Formula; Symmetry; System; Functional; Result
Mg2Cd8S6TeSe3; Pm; at 4 GPa; DFT (r2SCAN); electron band mass 0.16 m_e
Ag7In; Fmmm; -; DFT (r2SCAN); "density 10.15 g/cm^3; mean NN distance 2.907 angstrom; unit-cell parameter a 5.884 angstrom; cell parameter along the b axis 8.255 angstrom; c 11.72 angstrom; average of the 12 shortest interatomic distances from the In site 2.939 angstrom"
AuIn2; Pnma; -1% biaxial strain parallel to (001); PET-MAD-S 1.6 (machine-learned potential); "E(ε) − E(0) 0.962 meV/atom; direction-averaged in-plane stress σ_ip (positive for tension) -0.678 GPa"
Pt5Ni3; P4/mmm; (110)-layered antiferromagnetic order; DFT (PBEsol); magnetic moment 0.0 Bohr magnetons per atom